Calculated properties

[AM05] intermetallic NbPd₂Al (#123): lowest optical-branch frequency at the BZ center (negative for an imaginary mode) = 119.0 1/cm